Computed values

the dissociation of adsorbed Al(C₂H₅)₂(CH₃) into adsorbed Al(C₂H₅)₂ and CH₃ on the Al-terminated Al₃Ta(110) surface was studied in harmonic transition-state theory on rev-vdW-DF2 (remark: this method missed its lab check on barriers; no saddle, as the path falls straight to the products), where its log10 of the forward rate constant in s⁻¹ (200 °C) equals 12.7, its log10 of the forward rate constant in s⁻¹ (300 °C) equals 12.8, its log10 of the forward rate constant in s⁻¹ (400 °C) equals 12.9, its log10 of the backward rate constant in s⁻¹ (300 °C, per site at unit coverages) equals 12.1 and its log10 of the reaction probability per collision from the gas (300 °C) equals 0.0. Within harmonic transition-state theory on rev-vdW-DF2, the bond scission of adsorbed CH₂CH₂OH that gives CHCH₂OH* and H* on ruthenium (0001) (remark: this method missed its lab check on barriers) is found to have a log10 of the forward rate constant in s⁻¹ (200 °C) of 10.5, a log10 of the forward rate constant in s⁻¹ (300 °C) of 11.0, a log10 of the forward rate constant in s⁻¹ (400 °C) of 11.3 and a log10 of the backward rate constant in s⁻¹ (300 °C, per site at unit coverages) of 7.3. the formation of CH₂NH* and an adsorbed hydrogen atom from CH₃NH* on silicon-terminated C49-type TiSi₂(021) (Miller indices for a < c < b) was studied in harmonic transition-state theory on optB88-vdW//rev-vdW-DF2 (remark: the same calculation in rev-vdW-DF2 missed its lab check on barriers), where its log10 of the forward rate constant in s⁻¹ (200 °C) equals -2.0, its log10 of the forward rate constant in s⁻¹ (300 °C) equals 0.6 and its log10 of the forward rate constant in s⁻¹ (400 °C) equals 2.4. Within harmonic transition-state theory on optB88-vdW//rev-vdW-DF2, the bond scission of adsorbed CH₃C(CH₃)N that gives CH₃C(CH₂)N* and H* on cobalt (0001) (remark: the same calculation in rev-vdW-DF2 missed its lab check on barriers) is found to have a log10 of the forward rate constant in s⁻¹ (200 °C) of 3.8, a log10 of the forward rate constant in s⁻¹ (300 °C) of 5.3, a log10 of the forward rate constant in s⁻¹ (400 °C) of 6.4 and a log10 of the backward rate constant in s⁻¹ (300 °C, per site at unit coverages) of 5.8.